crystal	symmetry	method	computed energy band gap [eV]
CaMn₂HfO₆	R3	r2SCAN+U	0.79
K₂PuO₄(O₂)	C2/m	hybrid DFT (HSE06)	2.56
LaN	Pmmn	hybrid DFT (HSE06)	0.90
Au2B2Se3S	C2	hybrid DFT (HSE06)	1.83
VF4	Pmna	hybrid DFT (HSE06)	3.98
KNaFeCl₄	P2₁	hybrid DFT (HSE06)	3.76
Y3NiGa3Sn2	P-62m	DFT (r2SCAN)	0.00
Y3Ag4AsS8	R-3m	hybrid DFT (HSE06)	1.21
ordered Ag₂Se₀.₅S₀.₅	I4₁md	r2SCAN+rVV10	0.30
K₄Pd(PO₄)₂	C2/m	hybrid DFT (HSE06)	4.05
ZnBrF	P2₁/c	r2SCAN+rVV10	4.12
ordered Sr₀.₅Ca₀.₅GeO₃	C2/c	hybrid DFT (HSE06)	4.72